## rhombohedral Ag3AsO3 (space group R3c), +0.75% isotropic strain within the (0001) plane
DFT (r2SCAN) results
hole eff. mass (directional harmonic avg.): 1.090 m_0
strain energy: 0.355 meV atom⁻¹
average in-plane stress (σxx + σyy)/2 (tensile > 0): 0.680 GPa

## rhombohedral InLaSe3 (space group R3m)
r²SCAN+D3(BJ) results
hole eff. mass (directional harmonic avg.): 0.968 m_0
GH: 15.44 GPa
aggregate Young's modulus Y (VRH): 39.98 GPa
C11: 70.93 GPa
C12: 25.38 GPa

## rhombohedral CuAg3Se2 (space group R-3m)
DFT-PBEsol results
hole eff. mass (directional harmonic avg.): 0.593 m_0
relative energy vs. the R32 polymorph: 164.0 meV atom⁻¹

## monoclinic HfSSe (space group C2/m)
mBEEF results
hole eff. mass (directional harmonic avg.): 0.316 m_0

## triclinic C12H10CuN12 (space group P-1), +1.5% (001) biaxial strain, out-of-plane dimension fixed
r²SCAN+D3(BJ) results
remark: doubtful
hole eff. mass (directional harmonic avg.): 2.856 m_0

## rhombohedral Y3AsO6 (space group R-3)
vdW-DF2 results
hole eff. mass (directional harmonic avg.): 1.910 m_0

## rhombohedral C4Cl3CoO4Si (space group R3), under 1.5 GPa
DFT (LDA) results
remark: doubtful
hole eff. mass (directional harmonic avg.): 8.225 m_0

## monoclinic ordered SnSe0.5Te0.5 (space group Cm), in the Pb2SeTe lattice
r²SCAN+rVV10 results
hole eff. mass (directional harmonic avg.): 0.263 m_0
median photon energy of the optical transitions: 2.607 eV